{"formula": "InGaZnO4 quenched into the amorphous state at 3 K ps⁻¹", "case": "O atom (bonded to 1 In and 2 Ga at 1.81 to 2.06 Å), defect-free quenched configuration #2", "xc": "r²SCAN with semicore states", "remark": "such values missed their lab check; a learned potential made the glass", "¹⁷O NMR quadrupolar coupling parameter C_Q [MHz]": 4.86}